Compound, Space group, Functional, Average volume per atom [Å³ per atom]
RuPd3P5, No. 7, r2SCAN+rVV10, 15.6
Sr2Cu3O5, No. 71, r2SCAN+U, 12.4